Simulation summary

At the DFT (r2SCAN) level, hexagonal Sc2RuAl3 [P63/mmc] (remark: the magnetic order is undecided) shows a magnetic moment of 0.08 Bohr magnetons per atom.
At the DFT (r2SCAN) level, orthorhombic Ta2W2C3N [Cmm2] shows a magnetic moment of 0.00 Bohr magnetons per atom.
According to r2SCAN+U, YCo2Al3Si2O12 [I41/acd] has a magnetic moment of 0.00 Bohr magnetons per atom.
At the r2SCAN+U level, triclinic Y23Fe8SbO48 [P1] (remark: the magnetic order is undecided) shows a magnetic moment of 0.50 Bohr magnetons per atom.
According to r2SCANh, monoclinic BiAsO3 [P2/c] has a magnetic moment of 0.00 Bohr magnetons per atom.
At the r2SCAN+rVV10 level, orthorhombic Be4Ga3Ge2As3Te4 [P2221] shows a magnetic moment of 0.00 Bohr magnetons per atom.
According to HSEsol, rhombohedral BeIn15As15S [R3m] has a magnetic moment of 0.00 Bohr magnetons per atom.
At the DFT (r2SCAN) level, orthorhombic CaFe6Al6 [Immm] shows a magnetic moment of 0.91 Bohr magnetons per atom.